With LAK on r²SCAN geometries, we obtain for InGaZnO4 (R3m) with Zr on 4% of the In sites (4.9×10²⁰ cm⁻³) (crystal with Ga and Zn in separate layers, periodic array of neutral dopants, at the undoped r2SCAN lattice, no spin-orbit coupling) (remark: not checked against measurements) a Fermi level above the conduction band edge of 0.750 eV.

With r²SCAN, we obtain for the C-O pair (C(N)–O(N)) in c-BN (charge +1, C1 but nearly Cs symmetry, atom: the defect's C, with 4 B as neighbours) an on-site force constant (stiffest axis, with all other atoms held) of 43.5 eV/Å², an on-site force constant (middle axis, with all other atoms held) of 34.4 eV/Å² and an on-site force constant (softest axis, with all other atoms held) of 25.6 eV/Å².

Calculations on an O atom (bonded to 4 In; to 3 In without the defect; 3.95 Å from the defect) at interstitial H (charge -1; as a hydroxyl; nearest metals In at 2.4 Å, In at 2.7 Å, In at 2.7 Å, In at 3.0 Å and Ga at 3.2 Å) in amorphous mixed oxide of indium, gallium and zinc in the atomic proportions 3:1:1 with HSE06 on r²SCAN geometries (remark: such values missed their lab check; a learned potential made the glass; the structure isn't a minimum in HSE06; it may ionize in a larger cell; metals trap two of the electrons, and in HSE06 such forms are almost never as stable as charge +1; the sign means little, as η is near 1) yield a quadrupole coupling C_Q of ¹⁷O of 3.27 MHz.

With DD-r²SCAN, we obtain for the N-vacancy pair (N(O)–V(O)) in monoclinic HfO2 (P21/c, #14) (first O site 3-coordinate by Hf, mean 2.08 Å, second O site 3-coordinate by Hf, mean 2.08 Å, spin-only moments 1 μB (charge +2) and 0 μB (charge +1), charge +1 in a higher-lying local minimum) (remark: one charge is never the lowest (negative U); such values missed their lab check) a vertical emission energy if radiative (electron capture at charge +2) of 2.92 eV and a vertical photoionization energy (electron release from charge +1) of 5.42 eV.

Calculations on the breaking of the Zr-O bond by HF(aq) in zirconium silicate modeled as the cluster ZrF3-OSi(OH)3 (extra explicit waters: 3, etchant: 1 M, path: new group binds to the metal first) with ωB97M-V/SMD//B3LYP-D4 (remark: this method missed its lab check; includes the metal's uptake of water; the metal may hold too few waters; forms with a further bridge, which can be much lower, were left out) yield an electronic energy of the reactant complex relative to the separated reactants of -128.6 kJ/mol, an electronic energy of the first transition state relative to the separated reactants (Zr-F forms and H transfer) of -99.6 kJ/mol, an electronic energy of the first intermediate relative to the separated reactants (with the bond whole and a new group other than water on the metal) of -143.9 kJ/mol, an electronic energy of the second transition state relative to the separated reactants (H transfer) of -132.3 kJ/mol, an electronic energy of the second intermediate relative to the separated reactants (with the bond whole and a new group other than water on the metal) of -148.0 kJ/mol and an electronic energy of the third transition state relative to the separated reactants (Zr-O breaks) of -129.8 kJ/mol.

Calculations on the reaction Ir(EtCp)(cod)* → Ir(cod)* + (EtCp)* on Ir(111) precovered with 3.7 CO per nm² (1.61 nm² cell, cod: 1,5-cyclooctadiene) with RPBE//rev-vdW-DF2 (remark: the barrier may be too high, as the path starts above the reactants' lowest state; DFT didn't follow the whole path; it binds differently on the clean surface; the clean surface's value is doubtful) yield an energy of the transition state less that on the clean surface, both relative to the gas of 0.83 eV.

Calculations on an In atom (with a share of the trapped electrons; neighbours O at 2.25, 2.26, 2.34, 2.34 and 2.43 Å; nearest metal Zn at 2.97 Å; 2.41 Å from the defect) at interstitial H (charge -1; as a hydroxyl; nearest metals Zn at 2.4 Å, In at 2.4 Å, Zn at 2.4 Å, In at 2.5 Å and Zn at 2.9 Å) in amorphous mixed oxide of indium, gallium and zinc in the atomic proportions 5:1:6 with LAK ΔSCF on r²SCAN geometries (remark: not checked against measurements; a learned potential made the glass; the structure isn't a minimum in HSE06; it may ionize in a larger cell; metals trap two of the electrons, and in HSE06 such forms are almost never as stable as charge +1; without the cell's charged background, about 0.2 eV higher per unit of positive charge) yield a core-level In 3d binding-energy shift (relative to its element's mean in the defect-free film) of -0.73 eV.

With harmonic transition-state theory on rev-vdW-DF2, we obtain for the reaction Pt(CH3)3(Cp)* → Pt(cyclo[CCHCHCHCH])(CH3)3* + H* on Si-terminated PtSi(011) (axes b < a < c) precovered with 2.5 H per nm² (surface cell area 1.58 nm²) (remark: this method missed its lab check on clean surfaces' barriers; any barrier to entering the layer is left out; may be too fast, as any rise to the separated fragments isn't counted) a log10 of the reaction probability per collision from the gas (300 °C, if the layer doesn't block it) of -3.2.

Calculations on a Si dangling bond (backed by three O) near the interface of SiO2 on Si(001) (model 4) (3.3 Å into the amorphous SiO2 from interface 1, total charge +1, reaction: Si-H + H on an anion → bare Si + H2) with r²SCAN + harmonic transition-state theory (remark: one path at one site in one model; only H's modes are counted, with one too many at the saddle; no tunnelling; the same calculation in HSE06 missed its lab check) yield a kinetic isotope effect on the forward rate, hydrogen over deuterium (at 125 °C) of 2.7, a kinetic isotope effect on the forward rate, hydrogen over deuterium (at 400 °C) of 1.6, a kinetic isotope effect on the reverse rate, hydrogen over deuterium (at 125 °C) of 1.5 and a kinetic isotope effect on the reverse rate, hydrogen over deuterium (at 400 °C) of 1.3.

With r²SCAN + harmonic transition-state theory, we obtain for F migration by the interstitial mechanism in RuO2 (P42/mnm) (in the slowest direction, within the (001) plane) (remark: not checked against measurements; run without spin, though r2SCAN would give the crystal moments; one saddle of the network is mostly a move of host atoms, with an assumed prefactor; an unconverged hop may be higher; a lower path may have been missed; most of the impurity would be trapped at vacancies, so a measured diffusivity would be lower) a log10 of the diffusivity in m²/s (100 °C) of -18.1, a log10 of the diffusivity in m²/s (400 °C) of -13.6, a log10 of the diffusivity in m²/s (800 °C) of -11.5, an activation energy of diffusion (Arrhenius slope at 400 °C) of 0.75 eV and a log10 of the diffusion prefactor D0 in m²/s (400 °C) of -8.0.

Calculations on an O atom (bonded to 3 In and 1 Zn; to 2 In and 2 Zn without the defect; 3.17 Å from the defect) at an O vacancy (charge +2; the missing O was bonded to 3 In and 1 Zn; nearest metals In at 2.0 Å, Zn at 2.3 Å, In at 2.4 Å, In at 2.7 Å and In at 3.5 Å) in amorphous In-Zn-O with In:Zn = 1:3 with LAK on r²SCAN geometries (remark: such values missed their lab check; a learned potential made the glass; includes a lasting rearrangement of the glass; the sign means little, as η is near 1) yield a quadrupole coupling C_Q of ¹⁷O of -2.85 MHz.

Calculations on the gas-phase ion-pair formation e⁻ + FeCpH(CO) → FeH(CO)⁺ + Cp⁻ + e⁻ with CCSD(T)//ωB97X-D3(BJ) (remark: not checked against measurements; some of this molecule's thresholds have a large triples correction) yield a thermochemical threshold energy at 0 K of 9.51 eV.

Calculations on Bi at the Cd position in wurtzite CdSe with HSE06 yield a distance from the Bi atom to its nearest neighbour, Se (charge +1) of 2.78 Å and a displacement of the Bi atom from the lattice site (charge +1) of 0.02 Å.

With r²SCAN+rVV10, we obtain for the ligand transfer O* + Hacnac → O-H* + acnac* (acnac = 4-iminopent-2-en-2-olate), which hands acnac to a top Si atom (originally bonded to 4 O) on amorphous SiO2 with 1.4 free OH groups per square nanometre (1.45 nm² surface cell) (remark: not checked against measurements; a higher saddle may lie on the way; another Si also takes a fifth neighbour, which the equation doesn't show; one patch of a glass that a learned potential made; the barrier may be largely the molecule's release from another site; the site is in a strained three-membered ring; the surface is metastable, as it has a lower form) an activation barrier (from the adsorbed state) of 2.03 eV, a transition-state energy (relative to the separated reactants) of -0.27 eV and a reverse barrier of 0.89 eV.

Calculations on the etch reaction GaF3(s) + Htfac(g) → GaF2(tfac)(g) + HF(g) (tfac = trifluoroacetylacetonate) of GaF3 in its bulk form (R-3c) with ωB97M-V//r²SCAN+rVV10 (remark: only r2SCAN+rVV10 has a lab check's verdict) yield an overall reaction energy per atom removed of 1.80 eV.

Calculations on the Mg-P pair (Mg(Si)–P(C)) in 4H-SiC (4H polytype, charge +1, nearly C3v symmetry, local vibrational mode: the 3rd highest of 3, mostly of atoms other than the defect's Mg, 2-fold degenerate, in a phonon gap) with r²SCAN (remark: the ground state's spin is unsure) yield a share of the mode's kinetic energy (on a nearby Si, the lower in share of 2 such) of 0.02.

With r²SCAN, we obtain for a Zr atom (bonded to 4 O at 1.92 to 2.10 Å, 1 Cl at 2.61 Å and 1 N at 2.87 Å; bonded to the added Cl; 2.8 Å into the monoclinic ZrO2(010) from the electrode's outer plane) at Cl on O's site (2.3 Å into the monoclinic ZrO2(010) from the electrode's outer plane) in a stack of monoclinic ZrO2(010) sandwiched between TiN(001) electrodes (remark: one small model of the interface; the stack has a lower, rebuilt form; includes a wider rearrangement of the stack; the stack's own moments are left out) a Bader charge of Zr (ground state) of 2.55 e and a gain of electrons on the atom with a core hole (in the bands within about 1 eV of the Fermi level) of 0.90.

With r²SCAN+rVV10, we obtain for monoclinic (P21/c) HfO2 with Tb on 6.25% of the cation sites and compensating vacancies on 1.56% of the O sites (stress-free, one quasi-random Hf30Tb2O63 cell) (remark: not checked against measurements) a shortest edge of the pseudocubic cell of 5.132 Å, a middle edge of the pseudocubic cell of 5.191 Å and a longest edge of the pseudocubic cell of 5.296 Å.

Calculations on the band of the bend of SiH bonded to two Si and Sn (the lower in wavenumber of 2 such; one mode per cell) at the reacting site before the step H* + H* → H2(g) (at neighbouring atoms of two dimers in one row (Si-H and Sn-H)) on Si(001)-(2×1):H surface (cell area 2.4 nm²) with rev-vdW-DF2 yield a harmonic wavenumber of 551 cm-1.

With r²SCAN+rVV10, we obtain for the etch step NF3(g) → F (on 1 Ga) + NF2 (on 1 As) (NF3 breaking its N-F bond) on pristine GaAs(110) (1.35 nm² surface cell) a zero-point correction to the activation barrier (from the adsorbed state) of -0.04 eV, a zero-point correction to the transition-state energy (relative to the separated reactants) of -0.02 eV, a zero-point correction to the adsorption energy before reaction of 0.03 eV and a zero-point correction to the reaction energy (from the separated reactants to the product) of -0.01 eV.

Calculations on the transfer of an hfac ligand from adsorbed AlH(hfac) to the Cu(111) surface to leave adsorbed AlH (hfac: hexafluoroacetylacetonate) with RPBE//rev-vdW-DF2 (remark: a much lower path may exist) yield an activation barrier from the adsorbed reactant of 3.44 eV.

Calculations on an In atom (bonded to 5 O; to 6 O without the defect; 3.37 Å from the defect) at an O vacancy with one H 3.9 Å away (charge -1; as H on metal; the missing O was bonded to 2 In and 1 Ga; the metals nearest to the vacant site are In at 1.6 Å, In at 2.0 Å, In at 2.9 Å, In at 3.5 Å and Ga at 3.5 Å) in a-InGaZnO4 (low density, 5.24 g/cc) with r²SCAN (remark: such values missed their lab check, which had only other elements; a learned potential made the glass; metals trap two of the electrons, and in HSE06 such forms are almost never as stable as charge +1) yield a quadrupole coupling C_Q of ¹¹⁵In of 282 MHz and a field-gradient asymmetry η of 0.69.

Calculations on Sb at the In position in ordered In0.5Al0.5P (P-4m2, #115) with DD-RSH-CAM yield a transition level above valence band (+2/+1) of 1.09 eV, a transition level below conduction band (+2/+1) of 1.28 eV, a transition level above valence band (+1/0) of 1.45 eV and a transition level below conduction band (+1/0) of 0.92 eV.

Calculations on Sb at the Ni position in nickel silicide NiSi (Pnma, #62) with optB86b-vdW on r²SCAN geometries (remark: not checked against measurements) yield a solution energy (against bulk Sb and bulk Ni) of 4.94 eV.